First-principles data

phosphorus vacancy in the vicinity of the interface between a pseudomorphic In0.5Ga0.5As layer and InP(001), InP side of interface 1, depth 2.3 Å, 4 In first neighbours
functional: HSE06
remark: one site in one model
net magnetic moment (spin only) in charge state +1: 0.00 Bohr magnetons
d(In–In), shortest across the vacancy in the +1 charge state: 3.23 Å

O vacancy in the near-interface region of SiO2 on polar-face Al0.25Ga0.75N, d = 1.8 Å into a-SiO2 from interface 2 (Al0.25Ga0.75N N face (000-1) / SiO2), site bonded to 1×Ga + 1×Si
functional: HSE06
remark: one site in one model; the defect moves or rebonds away from this site
net magnetic moment (spin only) in charge state +2: 0.00 Bohr magnetons
shortest Si-Ga distance across the vacancy in charge state +2: 3.05 Å

O vacancy with added NH near the interface of HfO2/SiO2 on Si(001) (model 2), top interface SiO2/Si(001), no. 1, 0.0 Å on the Si side
functional: HSE06
remark: one site in one model; the passivant doesn't stay bonded at the defect
net magnetic moment (spin only) in charge state +1: 1 Bohr magnetons
Hirshfeld spin moment of the N atom carrying the most spin, charge state +1: 0.15 Bohr magnetons

N on O's site with added H near the interface of amorphous Al2O3 on amorphous In3GaZn2O8, 2.4 Å into the amorphous In3GaZn2O8 from interface 1
functional: HSE06
remark: one site in one model
net magnetic moment (spin only) in charge state 0: 0.00 Bohr magnetons

As vacancy near the Al2O3/GaAs(001) interface with As termination, 6.5 Å into the GaAs from interface 1, the upper As-terminated (001) face of GaAs against Al2O3, at a site bonded to 4 Ga
functional: HSE06
remark: one site in one model
net magnetic moment (spin only) in charge state -1: 0.00 Bohr magnetons
d(Ga–Ga), shortest across the vacancy in the -1 charge state: 2.62 Å

a C vacancy near the interface of SiO2 on 4H-SiC(11-20), 0.7 Å into the 4H-SiC from interface 1, at a site bonded to 4 Si
functional: HSE06
remark: one site in one model
net magnetic moment (spin only) in charge state -1: 1 Bohr magnetons
d(Si–Si), shortest across the vacancy in the -1 charge state: 2.51 Å
Hirshfeld spin moment of the Si atom carrying the most spin, charge state -1: 0.39 Bohr magnetons

V_As defect in the vicinity of the interface between HfO2 and the In-terminated (001) surface of InAs, 8.1 Å into the InAs from interface 1, the upper cation-terminated (001) face of InAs against HfO2, site bonded to 4 In
functional: HSE06
remark: one site in one model
net magnetic moment (spin only) in charge state +1: 0.00 Bohr magnetons
d(In–In), shortest across the vacancy in the +1 charge state: 3.14 Å

an N vacancy with added F near the interface of Al2SiO5 on GaN(0001), 0.8 Å into the GaN from interface 2, the N face, (000-1), of GaN against Al2SiO5
functional: HSE06
remark: one site in one model
net magnetic moment (spin only) in charge state +1: 1 Bohr magnetons
d(F–Si), shortest bond of the F atom, q = +1: 1.656 Å
IAO charge of the F atom, charge state +1: -0.47 e
Hirshfeld spin moment of the Ga atom carrying the most spin, charge state +1: 0.23 Bohr magnetons

one B atom on free-standing monolayer h-BN with a vacancy cluster of one N and its three nearest neighbours, at the point of landing
functional: rev-vdW-DF2 on r2SCAN+rVV10 geometries
remark: bonds of the sheet break open
total magnetization: 1 Bohr magnetons

one Si atom on free-standing graphene with a six-atom hole (one ring), at the top of the permeation barrier
functional: HSE06-D3(BJ) on r2SCAN+rVV10 geometries
remark: the top is no saddle, but the path's highest minimum; the spin state depends on the k-mesh
total magnetization: 0.00 Bohr magnetons
magnitude of the largest atomic moment opposing the main one, in its PAW sphere: 0.57 Bohr magnetons
maximum local moment magnitude, PAW-sphere integrated: 0.58 Bohr magnetons

gallium vacancy in the vicinity of the interface between a pseudomorphic Al0.25Ga0.75N layer and GaN(0001), depth 6.2 Å in GaN, interface 1 = Ga-polar (0001) GaN meeting Al0.25Ga0.75N, 4 N nearest neighbours
functional: HSE06
remark: one site in one model
net magnetic moment (spin only) in charge state -2: 1 Bohr magnetons
d(N–N), shortest across the vacancy in the -2 charge state: 3.47 Å
Hirshfeld spin moment of the N atom carrying the most spin, charge state -2: 0.74 Bohr magnetons

an O vacancy with added H near the interface of amorphous Al2O3 on amorphous SiO2, 2.6 Å into the amorphous Al2O3 from interface 1
functional: HSE06
remark: one site in one model; the passivant doesn't stay bonded at the defect; its depth differs with its charge
net magnetic moment (spin only) in charge state +3: 0.00 Bohr magnetons
d(H–O), shortest bond of the H atom, q = +3: 1.005 Å
IAO charge of the H atom, charge state +3: 0.41 e

one Ne atom on free-standing graphene with a four-atom hole (one C and its three neighbours), at the equilibrium physisorption geometry
functional: RPBE-D3(0) on r2SCAN+rVV10 geometries
total magnetization: 0.01 Bohr magnetons

P-for-Si substitution at a Si dangling bond with three N back-bonds near the interface of Si3N4 on polar Al0.25Ga0.75N surfaces, a-Si3N4/Al0.25Ga0.75N(000-1) N-face, interface 2, 5.1 Å into the a-Si3N4
functional: HSE06
remark: one site in one model
net magnetic moment (spin only) in charge state +1: 1 Bohr magnetons
d(P–N), shortest bond of the P atom, q = +1: 1.613 Å
IAO charge of the P atom, charge state +1: 1.39 e
Hirshfeld spin moment of the P atom carrying the most spin, charge state +1: 0.50 Bohr magnetons

an As vacancy near the interface of Al2O3 on In-terminated InAs(001), 8.2 Å into the InAs from interface 2, the lower cation-terminated (001) face of InAs against Al2O3, at a site bonded to 4 In
functional: HSE06
remark: one site in one model
net magnetic moment (spin only) in charge state -3: 0.00 Bohr magnetons
d(In–In), shortest across the vacancy in the -3 charge state: 2.83 Å

interstitial Si near the interface of Si4O5N2 on Si(001), 1.6 Å into the Si from interface 1, bonded to 1 N + 1 O + 1 Si at charge +2, bonded to 2 Si at charge -1
functional: HSE06
remark: one site in one model; the defect moves or rebonds away from this site
net magnetic moment (spin only) in charge state +1: 1 Bohr magnetons
d(Si–O), shortest bond of the Si atom, q = +1: 1.644 Å
IAO charge of the Si atom, charge state +1: 0.55 e
Hirshfeld spin moment of the Si atom carrying the most spin, charge state +1: 0.39 Bohr magnetons

V_O–H complex near the a-Al2O3/β-Ga2O3(-201) interface, a-Al2O3 side of interface 1, d = 5.0 Å
functional: HSE06
remark: one site in one model
net magnetic moment (spin only) in charge state +1: 0.00 Bohr magnetons
d(H–Al), shortest bond of the H atom, q = +1: 1.654 Å
IAO charge of the H atom, charge state +1: -0.24 e

P_Ge + H near the GeO2/Ge(001) interface, distance from interface 1 into the Ge: 3.6 Å
functional: HSE06
remark: one site in one model
net magnetic moment (spin only) in charge state +1: 1 Bohr magnetons
Hirshfeld spin moment of the Ge atom carrying the most spin, charge state +1: 0.35 Bohr magnetons

Ga replacing As near the interface between a HfO2 overlayer and GaAs(110), 7.3 Å into the GaAs from interface 1, the upper (110) face of GaAs against HfO2, site bonded to 4 Ga
functional: HSE06
remark: one site in one model
net magnetic moment (spin only) in charge state +1: 1 Bohr magnetons
shortest interatomic distance from the Ga atom to a bonded neighbor, Ga, charge state +1: 2.402 Å
IAO charge of the Ga atom, charge state +1: -0.07 e
Hirshfeld spin moment of the Ga atom carrying the most spin, charge state +1: 0.24 Bohr magnetons

Se on Si's site near the interface of pseudomorphic Si0.75Ge0.25 on Si(001), 2.1 Å into the Si0.75Ge0.25 from interface 1, at a site bonded to 4 Si
functional: HSE06
remark: one site in one model
net magnetic moment (spin only) in charge state 0: 0.00 Bohr magnetons
d(Se–Si), shortest bond of the Se atom, q = 0: 2.517 Å
IAO charge of the Se atom, charge state 0: -0.04 e

a regular Ga atom (as a self-trapping site) near the interface of amorphous Al2O3 on amorphous InGa3Zn2O8, 1.1 Å into the amorphous InGa3Zn2O8 from interface 1, at a site bonded to 4 O
functional: HSE06
remark: one site in one model
net magnetic moment (spin only) in charge state 0: 0.00 Bohr magnetons

N on O's site near the interface of amorphous HfO2 on amorphous InGaZn4O7, 4.0 Å into the amorphous InGaZn4O7 from interface 2, at a site bonded to 1 Ga + 2 Zn
functional: HSE06
remark: one site in one model
net magnetic moment (spin only) in charge state +5: 0.00 Bohr magnetons
d(N–O), shortest bond of the N atom, q = +5: 1.198 Å
IAO charge of the N atom, charge state +5: 0.37 e

O vacancy with 2 N in place of 2 O beside it near the interface of orthorhombic HfO2(100) on amorphous SiO2, at a depth of 0.3 Å in orthorhombic HfO2, measured from interface 1
functional: HSE06
remark: one site in one model
net magnetic moment (spin only) in charge state -2: 0.00 Bohr magnetons

nitrogen substituting for oxygen near the interface of amorphous SiO2 on amorphous InGaZnO4, 1.3 Å from interface 1 in a-SiO2, coordinated by 2 Si and 1 Zn
functional: HSE06
remark: one site in one model
net magnetic moment (spin only) in charge state 0: 1 Bohr magnetons
d(N–Si), shortest bond of the N atom, q = 0: 1.741 Å
IAO charge of the N atom, charge state 0: -0.88 e
Hirshfeld spin moment of the N atom carrying the most spin, charge state 0: 0.71 Bohr magnetons

In dangling bond (backed by two P and one O) with Si in place of the In near the interface of Al2O3 on In-terminated InP(001), in the InP layer, 0.3 Å from its lower cation-terminated (001) boundary with Al2O3 (interface 2)
functional: HSE06
remark: one site in one model
net magnetic moment (spin only) in charge state 0: 0.00 Bohr magnetons
d(Si–P), shortest bond of the Si atom, q = 0: 2.264 Å
IAO charge of the Si atom, charge state 0: 0.33 e

near-interfacial V_Si center in a HfO2-on-Si(001) stack, 0.3 Å into the Si from interface 2, the lower (001) face of Si against HfO2, at a site bonded to 2 O + 2 Si
functional: HSE06
remark: one site in one model
net magnetic moment (spin only) in charge state 0: 0.00 Bohr magnetons
shortest O-Si distance across the vacancy in charge state 0: 1.65 Å

Ti_Mo with an adjacent Te vacancy in freestanding single-layer 2H-MoTe2
functional: HSE06
remark: such sites, shapes and spins missed their lab check
N_↑ − N_↓ (q = +2): 0.0 Bohr magnetons
separation between the Ti atom and its closest neighbour, Te, for q = +2: 2.62 Å
Bader partial charge on the Ti atom, cell charge +2: 1.43 e
N_↑ − N_↓ (q = +1): 1 Bohr magnetons

interstitial H near the interface of amorphous Al2O3 on ZnO(11-20), amorphous Al2O3 layer, 4.2 Å away from interface 2, bonded to 1 oxygen when the charge is +1 and to 1 aluminum when it is -1
functional: HSE06
remark: one site in one model
net magnetic moment (spin only) in charge state -1: 0.00 Bohr magnetons
d(H–Al), shortest bond of the H atom, q = -1: 1.612 Å
IAO charge of the H atom, charge state -1: -0.26 e

extra O atom at an interstitial site near the SiO2/Si3N4 interface, d = 1.5 Å from interface 2 into a-Si3N4, bonding: 3 Si (q = +2), 2 Si (q = -2)
functional: HSE06
remark: one site in one model; the defect moves or rebonds away from this site; its depth differs with its charge
net magnetic moment (spin only) in charge state -1: 1 Bohr magnetons
d(O–Si), shortest bond of the O atom, q = -1: 1.617 Å
IAO charge of the O atom, charge state -1: -0.90 e
Hirshfeld spin moment of the O atom carrying the most spin, charge state -1: 0.45 Bohr magnetons

intralayer interstitial Mo in free-standing monolayer WS2 (2H phase)
functional: HSE06
remark: the same atoms are lower as another defect; such sites, shapes and spins missed their lab check
N_↑ − N_↓ (q = +1): 1 Bohr magnetons
separation between the Mo atom and its closest neighbour, W, for q = +1: 2.19 Å
Bader partial charge on the Mo atom, cell charge +1: 0.93 e
N_↑ − N_↓ (q = 0): 0.0 Bohr magnetons
separation between the Mo atom and its closest neighbour, W, for q = 0: 2.20 Å
Bader partial charge on the Mo atom, cell charge 0: 0.95 e

one C atom on a suspended h-BN monolayer with a six-atom vacancy formed by removing one ring, at the point of landing
functional: r2SCAN+rVV10
total magnetization: 2 Bohr magnetons

one fluorine atom on suspended defect-free graphene, at the top of the permeation barrier
functional: r2SCAN+rVV10
remark: bonds of the sheet break open
total magnetization: 1 Bohr magnetons